{"formula": "splitting of the SiH2-Si bond by F⁻ at a (100)-type edge atom of a water-solvated ten-atom silicon cage with dangling bonds saturated by hydrogen", "case": "3 further explicit waters, etchant at 1 mol/L, direct path with no adduct", "xc": "ωB97M-V/SMD//B3LYP-D4", "remark": "this method missed its lab check", "ΔE_elec of the reactant complex vs. separated reactants [kJ mol⁻¹]": -25.9, "electronic energy of the first transition state relative to the separated reactants (Si-F forms and Si-Si breaks) [kJ/mol]": 20.9, "electronic energy change from the separated reactants to the intermediate in which the bond is broken and the central atom bears a new group [kJ mol⁻¹]": 6.7, "electronic energy of the second transition state relative to the separated reactants (Si-O forms and H transfer) [kJ/mol]": 35.0, "electronic energy of the product complex relative to the isolated reactants [kJ mol⁻¹]": -85.7}